DFT results

Formula; System; Theory; Remark; Reaction energy of ligand uptake [eV]
β-ZrF4(100); reaction Zr(OH)2* + F* + H2O(g) → Zr(OH)3* + HF(g) at a top Zr atom (originally bonded to 6 F), 1.54 nm² cell; r²SCAN+rVV10; not checked against measurements; 0.40
F-terminated m-HfO₂(1̄11) (18.3 F nm⁻²); "reaction Hf(NH3)* + NH3(g) → Hf(NH3)2* at a top Hf atom (originally bonded to 6 F; already out on the surface, 6.3 Å from its lattice site), rebuilt surface structure, A_cell = 1.31 nm²"; RPBE//r²SCAN+rVV10; "not checked against measurements; the surface has many rebuilt forms, and lower ones may exist; the surface is metastable, as it has a lower form"; -1.16
non-crystalline HfOF₂; reaction HfBr3* + F* + HBr(g) → HfBr4* + HF(g) at a top Hf atom (originally bonded to 6 F), cell area 1.39 nm²; ωB97M-V//r²SCAN+rVV10; "not checked against measurements; a state may be metastable; one site of one small amorphous model"; 0.57
amorphous ZrF4; reaction Zr* + F* + HI(g) → ZrI* + HF(g) at a top Zr atom (originally bonded to 6 F), 1.39 nm² cell; r²SCAN+rVV10; "not checked against measurements; one site of one small amorphous model"; 0.37
fluorinated rutile SnO₂ (110) facet with 9.3 × 10¹⁴ F atoms/cm²; reaction Sn* + F* + SiI4(g) → SnI* + SiFI3(g) at a top Sn atom (originally bonded to 5 O and 1 F), cell area 1.29 nm²; HSE06-D3(BJ)//r²SCAN+rVV10; "not checked against measurements; sensitive to the slab's thickness"; -1.09
defective α-AlF₃(011̄2) surface with one AlF₃ added as an ad-unit; reaction Al* + F* + iPrOH(g) → Al(OiPr)* + HF(g) at the added Al atom (originally bonded to 5 F), cell area 1.92 nm²; rev-vdW-DF2//r²SCAN+rVV10; not checked against measurements; -0.14
SnF4(001); reaction Sn* + CO(g) → Sn(CO)* at a top Sn atom (originally bonded to 6 F), 1.65 nm² cell; HSE06-D3(BJ)//r²SCAN+rVV10; "not checked against measurements; a state may be metastable"; 0.44
six-coordinated surface site of GaF₃(011̄2); reaction GaBr2* + F* + SiBr4(g) → GaBr3* + SiFBr3(g) at a top Ga atom (originally bonded to 6 F), cell area 2.01 nm²; ωB97M-V//r²SCAN+rVV10; "not checked against measurements; a state may be metastable"; 0.17